{"formula": "a-Si3N4 with chemisorbed MoO2Br (NH2: 4.3 nm⁻², NH: 4.3 nm⁻², formed via N-H* + MoO2Br2 → N-MoO2Br* + HBr)", "case": "reaction MoO2Br* + H2 → MoHO2* + HBr, 1.16 nm² cell", "xc": "HSE06-D3(BJ)//r2SCAN+rVV10", "remark": "not checked against measurements; its edge-sharing tetrahedra may be unusually reactive; one patch of a glass that a learned potential made; the adsorbed by-product has given its proton to another atom; the precursor's own reaction is doubtful; the slab has a lower form", "reaction energy to the adsorbed products, relative to the separated reactants [eV]": 0.33, "by-product desorption energy [eV]": 1.01}
{"formula": "Rh(CH3)(CO)2/Rh(111) adsorption system", "xc": "optB88-vdW//rev-vdW-DF2", "remark": "the same calculation in rev-vdW-DF2 missed its lab check", "reaction energy to form it from solid rhodium and gaseous CH4, H2O and H2 [eV]": 2.84}
{"formula": "gaseous ZnH(NH2)", "case": "name: amidohydridozinc", "xc": "ωB97M-V//ωB97X-D3(BJ)", "remark": "not checked against measurements; more diffuse functions might bind the anion more; the ion is at best metastable", "adiabatic electron affinity [eV]": -0.42, "first VDE of the corresponding monoanion [eV]": 0.18}
{"formula": "monoclinic CoSb2", "case": "r2SCAN structure, axes b < a < c", "xc": "r2SCAN meta-GGA", "⟨vF⟩ [×10⁵ m/s]": 3.00}
{"formula": "tetragonal (P42/nmc) Hf0.5Zr0.5O2 with Y on 3.12% of the cation sites, Ga on 3.12% of the cation sites and compensating vacancies on 1.56% of the O sites", "case": "stress-free, one quasi-random Hf15Zr15YGaO63 cell", "xc": "r2SCAN+rVV10", "CN_eff(Y)": 7.6, "mean bond length around Y [Å]": 2.319, "CN_eff(Hf)": 6.4, "mean bond length around Hf [Å]": 2.127, "CN_eff(Zr)": 6.6, "mean bond length around Zr [Å]": 2.147}
{"formula": "polar orthorhombic ZrO2 whose cation sites are 12.5% Y and 6.25% Ti, with 3.12% of the O sites vacant to compensate", "case": "stress-free, one quasi-random Zr26Y4Ti2O62 cell", "xc": "HSE06 hybrid DFT", "remark": "not checked against measurements; the polar phase is strongly distorted", "VRH bulk modulus [GPa]": 202, "G_VRH [GPa]": 89}
{"formula": "O vacancy with added H near the amorphous Al2O3/amorphous InGa3Zn2O8 interface", "case": "1.2 Å into the amorphous Al2O3 from interface 1", "xc": "r2SCAN meta-GGA", "remark": "one site in one model; not checked against measurements", "hydrogen binding energy (positive when bound, relative to the free atom) for a charge-conserving reaction at q = 0 [eV]": 1.50}
{"formula": "gas-phase dissociative ionization e⁻ + MeNH2 → NHMe⁺ (rearranged) + H + 2 e⁻", "case": "parent molecule: methylamine", "xc": "ωB97M-V//ωB97X-D3(BJ)", "minimum energy thermochemically required for the reaction at 0 K [eV]": 10.13}
{"formula": "SrTiO3–BaTiO3 perovskite superlattice with (111) orientation", "case": "1 and 3 cation planes in turn, stress-free", "xc": "DFT-LDA", "remark": "not checked against measurements", "energy measured from the phase-separated perovskites 0.25 SrTiO3 + 0.75 BaTiO3 [meV per formula unit]": 21.7}
{"formula": "clean (110) facet of Mo", "case": "MoCl5 adsorbed on a full inhibitor layer of methanethiol (bound by MeSH → CH3S* + ½ H2; 7.8 per nm²), 1.54 nm² cell", "xc": "optB88-vdW//r2SCAN+rVV10", "remark": "not checked against measurements; the adsorbed precursor is ionized, so this holds only at about one per cell", "adsorption energy for molecular (undissociated) adsorption, negative if favorable [eV]": -2.30}
{"formula": "bare Cu(111) vs. a-SiO2 (4.1 OH/nm²)", "case": "initial uptake of AlCl3 after the inhibitor butanethiol (100 Pa; a layer with a one-molecule gap in each cell wherever it stays), precursor at 10 Pa", "xc": "transition-state theory on rev-vdW-DF2//r2SCAN+rVV10 (no better than guessing on published processes)", "remark": "this method missed its lab check on sticking probabilities; first steps on ideal surfaces, not a film's selectivity; one patch of a glass that a learned potential made; the limits are for a further step that takes 1 s or no time; the reference surface relaxed to a lower form; the slab has a lower form; this approach missed its lab check on selectivity; uptake on Cu(111) is rough; uptake on SiO2 may be too high", "lower limit of log10 r_uptake(Cu(111)) − log10 r_uptake(SiO2) at 150 °C": -7.5, "lower limit of log10 r_uptake(Cu(111)) − log10 r_uptake(SiO2) at 250 °C": -9.2, "upper limit of log10(R_Cu(111)/R_SiO2) for uptake at 150 °C": -4.2, "upper limit of log10(R_Cu(111)/R_SiO2) for uptake at 250 °C": -4.2}
{"formula": "HCl-exposed hydroxylated m-HfO2(001) (starting surface 7.6 bridging OH/nm², HCl uptake 5.7 per nm²)", "case": "1.05 nm² cell", "xc": "r2SCAN+rVV10", "remark": "a rebuilt layer, which a real surface needn't reach; from a provisional projection", "initial-state average ICOHP of the back bonds to O left unbroken, for surface Hf that gains 1 added Cl neighbours [eV]": -4.84, "final-state average ICOHP of the unbroken back bonds to O of surface Hf atoms having 1 added Cl neighbors [eV]": -4.63}
{"formula": "the reaction N2H4* + Cl* → NH2NH* + HCl* on W(110)", "xc": "harmonic transition-state theory on optB88-vdW//rev-vdW-DF2", "remark": "the same calculation in rev-vdW-DF2 missed its lab check on barriers", "log10 k_fwd (s⁻¹ per site, unit coverages) at 200 °C": -1.1, "log10 k_fwd (s⁻¹ per site, unit coverages) at 300 °C": 1.4, "log10 k_fwd (s⁻¹ per site, unit coverages) at 400 °C": 3.2, "log10 of the reverse rate coefficient in s⁻¹ per surface site at 300 °C, for unit coverages of the reacting species": 8.1}
{"formula": "zinc-blende ZnSe", "sg": "#216", "case": "Sb_Se center", "xc": "r2SCAN meta-GGA", "remark": "this charge state isn't settled", "nearest-neighbour Sb–Zn distance, charge state +1 [Å]": 2.58, "displacement of Sb from the lattice site in charge state +1 [Å]": 0.03}
{"formula": "Cu2Al3 intermetallic", "sg": "#164", "xc": "r2SCAN meta-GGA", "remark": "not checked against measurements", "ρ₀λ product along a (constant mean free path approximation) [×10⁻¹⁶ Ω m²]": 13.3, "c-axis ρ₀λ figure of merit in the constant-mean-free-path approximation [×10⁻¹⁶ Ω m²]": 15.3, "orientation-averaged ρ₀λ figure of merit in the constant-mean-free-path approximation [×10⁻¹⁶ Ω m²]": 13.9}
{"formula": "the gas-phase protolysis MoCp(CO)2(NO) + HI → MoI(CO)2(NO) + CpH", "xc": "transition-state theory with Eckart tunneling on ωB97M-V//ωB97X-D3(BJ)", "remark": "this method missed its lab check on rates", "common logarithm of the limiting high-pressure reaction probability per collision at 100 °C": -19.2, "common logarithm of the limiting high-pressure reaction probability per collision at 200 °C": -16.2, "common logarithm of the limiting high-pressure reaction probability per collision at 300 °C": -14.2, "common logarithm of the limiting high-pressure reaction probability per collision at 400 °C": -12.8}
{"formula": "amorphous indium-zinc oxide (1:3 In:Zn)", "case": "O atom (bonded to 1 In and 3 Zn; 2.74 Å from the defect) at an O vacancy holding one H (charge +1; as H on metal; the missing O was bonded to 1 In and 3 Zn; nearest metals In at 1.9 Å, Zn at 2.0 Å, Zn at 2.0 Å, Zn at 2.3 Å and Zn at 3.4 Å)", "xc": "HSE06 on r2SCAN geometries", "remark": "such values missed their lab check; a learned potential made the glass; includes a lasting rearrangement of the glass", "¹⁷O quadrupolar coupling constant C_Q [MHz]": -2.60}
{"formula": "amorphous phase of In-Ga-Zn-O with 3:1:1 cation stoichiometry", "case": "Zn atom (bonded to 5 O; 3.69 Å from the defect) at an O vacancy holding one H (charge +1; as H on metal; the missing O was bonded to 2 In and 1 Zn; nearest metals In at 1.8 Å, Zn at 1.9 Å, In at 2.1 Å, In at 3.3 Å and Zn at 3.4 Å)", "xc": "r2SCAN meta-GGA", "remark": "such values missed their lab check; a learned potential made the glass; includes a lasting rearrangement of the glass; the sign means little, as η is near 1", "⁶⁷Zn quadrupolar coupling constant C_Q [MHz]": -13.0, "ηQ": 0.94}
{"formula": "HfZrO4 (hafnium zirconium oxide)", "sg": "#7", "case": "(Al_Zr–C_O) defect complex, an ordered alloy, in its lowest form at each charge", "xc": "r2SCAN meta-GGA", "remark": "the pair may not be bound; not checked against measurements", "lowest principal value of the force dipole tensor at defect charge q = -3, Fermi level at the top of the valence band (positive when it dilates the crystal) [eV]": 0.6, "middle eigenvalue of the elastic dipole tensor, charge state -3, EF at the valence band maximum (positive for lattice expansion) [eV]": 9.6, "maximum eigenvalue of the elastic dipole tensor Pij for q = -3 and EF = E_VBM (positive = expansive) [eV]": 19.9}
{"formula": "P21/c monoclinic phase of HfO2 with In dopants at 6.25% of cation sites and charge-neutralizing O vacancies at 1.56% of sites", "case": "clamped to the polar phase's (111) plane at -2% biaxial strain, in its own lowest orientation, one quasi-random Hf30In2O63 cell", "xc": "r2SCAN+rVV10", "remark": "the monoclinic phase is strongly distorted", "Z*(In), mean [e]": 3.51, "Z*(Hf), mean [e]": 5.14, "Z*(O), mean [e]": -2.56}
{"formula": "MoSi2 (molybdenum silicide)", "case": "[1-11] step on the (110) surface, C11b structure, unreconstructed, one layer high, from the vicinal (2 1 -1) surface with terraces 5.9 Å wide, third lowest-energy edge termination in PBEsol at midway chemical potentials, whose least coordinated atom is Mo with 5 neighbours, with 1 fewer Si atom per period than the crystal and its terraces would have", "xc": "GGA-PBEsol", "remark": "the same calculation in r2SCAN+rVV10 missed its lab check", "E_step per period (μ halfway between the pure-element limits) [meV]": 1702, "E_step per unit length (μ midway between the pure-element limits) [meV/Å]": 377.0, "ledge energy per edge period in equilibrium with a pure molybdenum reservoir [meV]": 1250, "ledge energy per edge period in equilibrium with a pure silicon reservoir [meV]": 2155}
{"formula": "amorphous In-Ga-Zn oxide (In:Ga:Zn = 1:3:6)", "case": "O vacancy (charge +1; the missing O was bonded to 1 Ga and 3 Zn; nearest metals Ga at 1.7 Å, Zn at 2.1 Å, Zn at 2.4 Å, Zn at 2.7 Å and Zn at 3.3 Å)", "xc": "r2SCAN meta-GGA", "remark": "not checked against measurements; a learned potential made the glass; this form is never the stable one in HSE06", "rms EPR linewidth ΔB_rms (whole pattern, In, Ga and H hyperfine structure) [mT]": 112.0, "standard deviation of the complete electron paramagnetic resonance line shape from hyperfine coupling to all indium, gallium and hydrogen nuclei but the single largest contributor [mT]": 15.6, "PR_spin (fraction of cell, ≈150 atoms)": 0.040}
{"formula": "2-atom rhodium nucleus on α-cristobalite SiO2(101) bearing 4.9 single (non-geminal) silanols per nm²", "case": "lowest form found, unreacted with the surface", "xc": "rev-vdW-DF2", "remark": "the same calculation in r2SCAN+rVV10 missed its lab check; rests on an intact structure that is metastable against reacting with the surface", "E/atom above the bulk metal [eV]": 3.87, "mean adsorption energy per atom relative to free atoms (positive = exothermic) [eV]": 2.24}
{"formula": "an O vacancy near the interface of amorphous Al2O3 on amorphous In3GaZn2O8", "case": "1.4 Å into the amorphous In3GaZn2O8 from interface 2, at a site bonded to 1 Ga + 2 In + 1 Zn", "xc": "TASK", "remark": "one site in one model; the glass itself may hold the carrier; not converged with the cell's size; a lower structure may be missing; the same calculation in HSE06 missed its lab check", "ε(+2/0) − E_VBM, a-In3GaZn2O8 [eV]": 1.35}